Computed values

- Sr single atom on free-standing 1L h-BN with a 5-7-7-5 Stone-Wales defect, adsorbed from above: r2SCAN+rVV10 (remark: the atom heals the defect) QTAIM charge of Sr 1.52 e, site-projected moment of Sr (Hirshfeld scheme) 0.00 μ_B, total spin moment of the cell 0.0 μ_B, minimum Sr–N separation 2.25 Å, minimum Sr–B separation 2.60 Å